Calculated properties

Formula, Symmetry, System, Functional, Result
WSi₂C₃, "Imm2, #44", -, r2SCAN meta-GGA, longest Si–X distance (X = first-shell neighbor) 1.898 Å
Hg₄ZnS₅, "I-4m2, #119", -0.5% uniaxial strain along [100], HSE06 hybrid DFT, calculated E_gap 0.7 eV